{"formula": "ferroelectric orthorhombic HfO₂", "case": "Ti incorporated on the Hf sublattice neighboring a H interstitial, charge -2, spin 1/2, about C1 symmetry, nucleus: Hf with 7 O at 2.02 to 2.30 Å, 3.72 Å from the atom with the most spin", "xc": "DD-PBE0 on HSE06 geometries", "remark": "hardly checked against measurements for such a metal; the electron may be partly the host's own; the isotropic part lacks core polarization", "isotropic component of the ¹⁷⁷Hf hyperfine tensor [MHz]": 4.05, "axial part (A∥ − A_iso)/2 of the ¹⁷⁷Hf hyperfine tensor [MHz]": 0.17}